Crystal; System; Method; Remark; Result
R3m InGaZnO4 with Hf substituted for 6.25% of the In atoms (7.7×10²⁰ cm⁻³); crystal with Ga and Zn in separate layers, periodic array of neutral dopants, at the undoped r2SCAN lattice, site symmetry 3m, no spin-orbit coupling; LAK on r²SCAN geometries; "the same calculation in HSE06 missed its lab check; another form is close in energy, and other methods may prefer it"; "computed change in the band gap (undoped host with as many electrons in jellium) 0.010 eV; rise of the absorption edge (undoped host with as many electrons in jellium) 0.990 eV; optical effective mass (undoped host with as many electrons in jellium) 0.393 m_e; unscreened plasma energy (undoped host with as many electrons in jellium) 1.64 eV"
H-substituted beta-Ga2O3 (C2/m, O-site fraction 1.11%, dopant concentration 6.3×10²⁰ cm⁻³); r2SCAN cell dimensions of the dopant-free crystal, periodic neutral dopants, site 3-fold coordinated by Ga (1 of these tetrahedral), local point group m, spin-orbit effects excluded; LAK on r²SCAN geometries; "the same calculation in HSE06 missed its lab check; another form is close in energy, and other methods may prefer it"; "computed change in the band gap (undoped host with as many electrons in jellium) -0.003 eV; rise of the absorption edge (undoped host with as many electrons in jellium) 0.826 eV; optical effective mass (undoped host with as many electrons in jellium) 0.393 m_e; unscreened plasma energy (undoped host with as many electrons in jellium) 1.49 eV"
2H-WSe2 (P63/mmc) with P on 6.25% of the Se sites (2.0×10²¹ cm⁻³); bulk layered crystal, periodic array of neutral dopants, at the undoped r2SCAN+rVV10 lattice, no spin-orbit coupling; TASK on r²SCAN+rVV10 geometries; the same calculation in HSE06 missed its lab check; computed change in the band gap (undoped host with as many holes in jellium) 0.008 eV
In-site-doped In2O3 (Ia-3) with [Sn]/([Sn] + [In]) = 1.56% (4.8×10²⁰ cm⁻³); ordered array of neutral impurities, 6 nearest-neighbor O, pure host's r2SCAN lattice, local symmetry -3, spin-orbit coupling neglected; LAK on r²SCAN geometries; "the same calculation in HSE06 missed its lab check; another form is close in energy, and other methods may prefer it"; "computed change in the band gap (undoped host with as many electrons in jellium) -0.002 eV; rise of the absorption edge (undoped host with as many electrons in jellium) 0.820 eV; optical effective mass (undoped host with as many electrons in jellium) 0.334 m_e; unscreened plasma energy (undoped host with as many electrons in jellium) 1.40 eV"
As-doped Si3Ge (P-4m2, 1.56% of Ge sites substituted, 1.9×10²⁰ cm⁻³); long-range-ordered alloy, regularly spaced neutral dopants, constrained to the pristine r2SCAN cell, no SO coupling; LAK on r²SCAN geometries; the same calculation in HSE06 missed its lab check; computed change in the band gap (undoped host with as many electrons in jellium) 0.002 eV
Bi-doped Si3Ge (P-4m2, 6.25% of Ge sites substituted, 7.5×10²⁰ cm⁻³); long-range-ordered alloy, regularly spaced neutral dopants, constrained to the pristine r2SCAN cell, no SO coupling; HSE06 on r²SCAN geometries; this method missed its lab check; computed change in the band gap (undoped host with as many electrons in jellium) -0.038 eV
4H-SiC:Sb (P63mc, [Sb] = 1.3×10²¹ cm⁻³, 2.78% of Si sites); uncharged dopants in a regular array, each on a quasi-cubic site next to 4 carbon atoms, r2SCAN lattice as before doping, 3m symmetry at the dopant, SOC ignored; r²SCAN; "the same calculation in HSE06 missed its lab check; another form is close in energy, and other methods may prefer it"; "computed change in the band gap (undoped host with as many electrons in jellium) -0.012 eV; optical effective mass (undoped host with as many electrons in jellium) 0.443 m_e; unscreened plasma energy (undoped host with as many electrons in jellium) 2.05 eV"
bismuth-doped silicon (Fd-3m) with a substitutional dopant concentration of 9.2×10²⁰ cm⁻³ (1.85 at.%); regularly spaced neutral dopants, constrained to the pristine r2SCAN cell, no SO coupling; HSE06 on r²SCAN geometries; this method missed its lab check; "computed change in the band gap (undoped host with as many electrons in jellium) -0.031 eV; optical effective mass (undoped host with as many electrons in jellium) 0.352 m_e; unscreened plasma energy (undoped host with as many electrons in jellium) 1.90 eV"
V-doped 2H-MoSe2 (P63/mmc, 12.5% of Mo sites substituted, 2.0×10²¹ cm⁻³); bulk layered material, ordered neutral dopants, lattice constants fixed at pristine r2SCAN+rVV10 values, SOC neglected; TASK on r²SCAN+rVV10 geometries; the same calculation in HSE06 missed its lab check; computed change in the band gap (undoped host with as many holes in jellium) 0.012 eV
Ga-doped Si3Ge (P-4m2, 2.08% of Si sites substituted, 7.5×10²⁰ cm⁻³); ordered alloy, periodic array of neutral dopants, site beside 2 Si and 2 Ge, at the undoped r2SCAN lattice, site symmetry mm2, no spin-orbit coupling; HSE06 on r²SCAN geometries; "this method missed its lab check; another form is close in energy, and other methods may prefer it"; "computed change in the band gap (undoped host with as many holes in jellium) -0.022 eV; optical effective mass (undoped host with as many holes in jellium) 0.343 m_e; unscreened plasma energy (undoped host with as many holes in jellium) 1.74 eV"
O-site-doped In2O3 (Ia-3) with [Cl]/([Cl] + [O]) = 2.08% (9.5×10²⁰ cm⁻³); regularly spaced neutral dopants, constrained to the pristine r2SCAN cell, no SO coupling; TASK on r²SCAN geometries; the same calculation in HSE06 missed its lab check; "computed change in the band gap (undoped host with as many electrons in jellium) -0.053 eV; rise of the absorption edge (undoped host with as many electrons in jellium) 1.084 eV; optical effective mass (undoped host with as many electrons in jellium) 0.395 m_e; unscreened plasma energy (undoped host with as many electrons in jellium) 1.83 eV"
3C-SiC (F-43m) with Bi on 3.7% of the Si sites (1.8×10²¹ cm⁻³); periodic array of neutral dopants, at the undoped r2SCAN lattice, no spin-orbit coupling; r²SCAN; the same calculation in HSE06 missed its lab check; "computed change in the band gap (undoped host with as many electrons in jellium) -0.016 eV; optical effective mass (undoped host with as many electrons in jellium) 0.380 m_e; unscreened plasma energy (undoped host with as many electrons in jellium) 2.55 eV"